Computed values

clean Ru(0001), reaction Ru(EtCp)2 → C14H17Ru* + H* (by C-H scission; Ru(EtCp)2 = bis(ethylcyclopentadienyl)ruthenium) at a full inhibitor layer of imidazole (bound by imidazole → C3H3N2* + ½ H2; 4.4 per nm²), lateral cell area: 1.57 nm² by r²SCAN+rVV10 (remark: the inhibitors move aside, over an unknown barrier) => Bader charge of the reacting C atom at the transition state -0.27 e, Bader charge of the reacting H atom at the transition state 0.00 e
amorphous HfO2 with 6.7 OH per nm², reaction [C6H5O3P]H* + Hf(NMe2)4 → [C6H5O3P]Hf(NMe2)3* + HNMe2 (Hf(NMe2)4 = tetrakis(dimethylamido)hafnium) at a full inhibitor layer of phenylphosphonic acid (bound by PhPO3H2 + OH* → PC6H5O3* + H* + H2O; 3.3 per nm²), less one molecule per cell,, 1.19 nm² cell, gas at 10 Pa by transition-state theory on rev-vdW-DF2//r²SCAN+rVV10 (remark: not checked against measurements; an upper limit; one patch of a glass that a learned potential made; the reference layer relaxed to a lower form; with estimated vibrations) => log10 of the reactive sticking probability at 250 °C 0.0
clean W(110), reaction C2H5S* + H2O → EtSH + OH* at a full inhibitor layer of ethanethiol (bound by EtSH → C2H5S* + ½ H2; 6.1 per nm²), lateral cell area: 1.48 nm² by r²SCAN+rVV10 => Bader charge of the reacting S atom at the transition state -0.55 e, Bader charge of the reacting O atom at the transition state -1.22 e, Bader charge of the reacting H atom at the transition state 0.42 e
methylated amorphous SiO2 (a model of SiOCH), with 2.8 Si-CH3 and 1.4 OH per nm², reaction O-H* + AlH3(NMe3) → O-AlH2(NMe3)* + H2 (AlH3(NMe3) = trihydrido(trimethylamine)aluminium) at a full inhibitor layer of (dimethylamino)trimethylsilane (bound by SiMe3(NMe2) + H* → SiC3H9* + C2H7N; 0.7 per nm²), 1.45 nm² cell by optB88-vdW//r²SCAN+rVV10 (remark: not checked against measurements; one patch of a glass that a learned potential made; the slab may have a lower form) => ΔE‡ relative to the separated reactants 0.82 eV, energy barrier with respect to the adsorbed state 1.53 eV, ΔETS = ETS(with inhibitor) − ETS(without inhibitor), best site on each surface 1.22 eV, ΔE_rxn (separated reactants → adsorbed products) -0.30 eV, reaction energy from the separated reactants to the separated products -0.39 eV
TiN(100) (clean surface), reaction C5H9O2* → C5H9O* + O* at a full inhibitor layer of pivalic acid (bound by tBuCOOH → C5H9O2* + ½ H2; 3.9 per nm²), lateral cell area: 1.78 nm² by optB88-vdW//r²SCAN+rVV10 (remark: r2SCAN+rVV10 missed its lab check on layers' densities and losses) => activation energy Ea 1.91 eV
bare Cu(110), reaction [C6H5N]H* + Hf(NMe2)4 → [C6H5N]Hf(NMe2)3* + HNMe2 (Hf(NMe2)4 = tetrakis(dimethylamido)hafnium) at a full inhibitor layer of aniline (bound by aniline → C6H6N* + ½ H2; 3.7 per nm²), less one molecule per cell,, 1.08 nm² cell by r²SCAN+rVV10 (remark: not checked against measurements) => ΔE‡ relative to the separated reactants -0.55 eV, energy barrier with respect to the adsorbed state 1.14 eV, ΔE_rxn (separated reactants → adsorbed products) -0.80 eV, reaction energy from the separated reactants to the separated products -0.75 eV
bare Rh(111), MoCl5 adsorbed on a full inhibitor layer of butanethiol (bound by BuSH → C4H9S* + ½ H2; 7.0 per nm²), less one molecule per cell,, 0.99 nm² cell, gas at 10 Pa by transition-state theory on r²SCAN+rVV10 (remark: not checked against measurements; each molecule is taken to wait as the bound ion; r2SCAN+rVV10's magnetism here may be an artefact; the adsorbed precursor is ionized, so this holds only at about one per cell; the reference layer relaxed to a lower form; with estimated vibrations) => base-10 logarithm of the equilibrium fractional coverage of the intact adsorbate at 400 °C, without reactions -3.4
native oxide of molybdenum, modeled as amorphous MoO₃ with 4.1 OH per nm², reaction Ru(tmm)(CO)3 → Ru(tmm)(CO)2* + CO (Ru(tmm)(CO)3 = tricarbonyl(trimethylenemethane)ruthenium) at a full inhibitor layer of ethanol (bound by EtOH + OH* → C2H5O* + H2O; 3.4 per nm²), less one molecule per cell,, lateral cell area: 1.46 nm² by r²SCAN+rVV10 (remark: not checked against measurements; from a constrained structure, not a true saddle; one patch of a glass that a learned potential made) => ΔE‡ relative to the separated reactants 0.95 eV, energy barrier with respect to the adsorbed state 1.61 eV, ΔETS = ETS(with inhibitor) − ETS(without inhibitor), best site on each surface 0.16 eV